Crystal, System, Theory, Remark, Result
pristine rhodium (111) substrate, "C atom (bonded to 2 H, N and C; one of 2 alike) of intact adsorbed HNEt2, adsorption density 1.01 nm⁻²", r2SCAN ΔSCF on r2SCAN+rVV10 geometries, "its lab check passed, but had no case like this", C 1s core-level binding energy relative to EF (calibrated against one experimental peak) 285.57 eV
pristine ruthenium (0001) substrate, "C atom (in C7H9; bonded to 3 C, and to Ru of the surface) of the adsorbed product of the step Ru(EtCp)2 → Ru(EtCp)* + EtCp*, adsorption density 0.99 nm⁻²", RPBE ΔSCF on r2SCAN+rVV10 geometries, "its lab check passed, but had no case like this; the product may have lower forms", C 1s core-level binding energy relative to EF (calibrated against one experimental peak) 284.64 eV
"fluorinated monoclinic HfO2(-111), with 18.3 F per nm²", "C atom (bonded to O and Co; C-O 1.14 Å, C-Co 1.80 Å; one of 5 alike) of intact adsorbed dicobalt hexacarbonyl tert-butylacetylene, coverage 0.76 per nm²", r2SCAN ΔSCF on r2SCAN+rVV10 geometries, "its lab check passed, but had no case like this; the surface is metastable, as it has a lower form; a bond of the surface opens; less sure, as electrons probably drifted into a level that the hole pulls down", "EB(C 1s) (adsorbate-free surface E_vac = 0, calibrated to one experimental line) 293.21 eV"
α-cristobalite SiO2(101) surface with 4.9 single silanol groups per nm², "C atom (in a molecule with no bond to the surface; bonded to 3 H and O; one of 2 alike) of intact adsorbed SiMe2(OMe)2, adsorption density 0.61 nm⁻²", HSE06 ΔSCF on r2SCAN+rVV10 geometries, "its lab check passed, but had no case like this", "EB(C 1s) (adsorbate-free surface E_vac = 0, calibrated to one experimental line) 292.12 eV"
pristine tungsten (110) substrate, "C atom (bonded to 2 F and C, and to W of the surface; one of 2 alike) of intact adsorbed hexafluorobutadiene, adsorption density 0.88 nm⁻²", PBEsol ΔSCF on r2SCAN+rVV10 geometries, "its lab check passed, but had no case like this; at best metastable, as a reacted form is lower", C 1s core-level binding energy relative to EF (calibrated against one experimental peak) 287.47 eV
pristine (-111) facet of m-ZrO2, "C atom (bonded to 3 H and Si; one of 3 alike) of intact adsorbed SiMe3(OMe), adsorption density 0.75 nm⁻²", PBEsol ΔSCF on r2SCAN+rVV10 geometries, "its lab check passed, but had no case like this; at best metastable, as a reacted form is lower", "EB(C 1s) (adsorbate-free surface E_vac = 0, calibrated to one experimental line) 290.09 eV"
"hydroxylated anatase TiO2(001), with 4.7 terminal OH per nm²", "C atom (bonded to 2 H and 2 C) of intact adsorbed Si(nPr)(OMe)3, coverage 0.78 per nm²", PBEsol ΔSCF on r2SCAN+rVV10 geometries, "its lab check passed, but had no case like this; the real surface's full reconstruction is left out", "EB(C 1s) (adsorbate-free surface E_vac = 0, calibrated to one experimental line) 290.00 eV"
Si(100)-(2×1):F with F–Si–Si–F dimers, "C atom (in C6H15O3Si; bonded to 2 H, O and C; one of 3 alike) of reacted Si(OEt)4 (split into C6H15FO3Si (with F from the slab, with no bond to the surface) and C2H5O (on Si)), adsorption density 0.85 nm⁻²", r2SCAN ΔSCF on r2SCAN+rVV10 geometries, "its lab check passed, but had no case like this; other products may be lower", "EB(C 1s) (adsorbate-free surface E_vac = 0, calibrated to one experimental line) 292.07 eV"
"bare θ-TaN(0001), ending in Ta", "C atom (in C2H5O; bonded to 2 H, O and C) of reacted EtOH (split into C2H5O (on Ta) and H (on Ta)), coverage 1.12 per nm²", RPBE ΔSCF on r2SCAN+rVV10 geometries, "its lab check passed, but had no case like this; the surface is metastable, as it has a lower form; other products may be lower", C 1s core-level binding energy relative to EF (calibrated against one experimental peak) 286.46 eV
(111) surface of platinum with 25% of its fcc hollows occupied by oxygen in a 2×2 superstructure, "C atom (in C8H10O2Ru; bonded to O and Ru, and to Pt of the surface; one of 2 alike) of the adsorbed product of the step Ru(dmbd)(CO)3 → Ru(dmbd)(CO)2* + CO* (dmbd = 2,3-dimethylbutadiene), adsorption density 0.94 nm⁻²", r2SCAN ΔSCF on r2SCAN+rVV10 geometries, "its lab check passed, but had no case like this; the program warned about the relaxation's electronic state; the product may have lower forms", C 1s core-level binding energy relative to EF (calibrated against one experimental peak) 285.61 eV
amorphous Ta2O5 bearing 4.7 OH groups per square nanometer, "C atom (bonded to H and 2 C; one of 5 alike) of intact adsorbed aniline, adsorption density 0.79 nm⁻²", HSE06 ΔSCF on r2SCAN+rVV10 geometries, "its lab check passed, but had no case like this; one small patch, and a learned potential made the glass; the surface is metastable, as it has a lower form", "EB(C 1s) (adsorbate-free surface E_vac = 0, calibrated to one experimental line) 289.56 eV"
hydroxylated (0001) surface of wurtzite ZnO with 5.6 bridging OH groups per nm², "C atom (bonded to H and 2 C) of intact adsorbed hexafluoroacetylacetone (enol), adsorption density 0.92 nm⁻²", PBEsol ΔSCF on r2SCAN+rVV10 geometries, "its lab check passed, but had no case like this; the slab has an unscreened polarization field; the slab's own field lowers the top's lines by roughly 0.2 eV against the substrate's; a bond of the surface opens", "EB(C 1s) (adsorbate-free surface E_vac = 0, calibrated to one experimental line) 287.43 eV"
bare β-Ga2O3(010), "C atom (bonded to H, O and 2 C) of intact adsorbed iPrOH, coverage 0.73 per nm²", r2SCAN ΔSCF on r2SCAN+rVV10 geometries, "its lab check passed, but had no case like this; the surface is metastable, as it has a lower form", "EB(C 1s) (adsorbate-free surface E_vac = 0, calibrated to one experimental line) 292.64 eV"
clean GaAs(110) slab, "C atom (bonded to H, 2 C and Zr; one of 5 alike) of intact adsorbed ZrCp(NMe2)3, adsorption density 0.74 nm⁻²", PBEsol ΔSCF on r2SCAN+rVV10 geometries, "its lab check passed, but had no case like this", "EB(C 1s) (adsorbate-free surface E_vac = 0, calibrated to one experimental line) 289.74 eV"
clean TiN(100) slab, "C atom (in CH3AlCl; bonded to 3 H and Al) of the adsorbed product of the step AlMe2Cl → AlMeCl* + Me*, adsorption density 0.86 nm⁻²", PBEsol ΔSCF on r2SCAN+rVV10 geometries, "its lab check passed, but had no case like this; the program warned about the relaxation's electronic state; the product may have lower forms", C 1s core-level binding energy relative to EF (calibrated against one experimental peak) 284.22 eV
clean GaN(10-10) slab, "C atom (in CHO2; bonded to H and 2 O) of reacted HCOOH (split into CHO2 (on Ga) and H (on N)), adsorption density 1.01 nm⁻²", PBEsol ΔSCF on r2SCAN+rVV10 geometries, "its lab check passed, but had no case like this; other products may be lower; less sure, as electrons probably drifted into a level that the hole pulls down", "EB(C 1s) (adsorbate-free surface E_vac = 0, calibrated to one experimental line) 293.47 eV"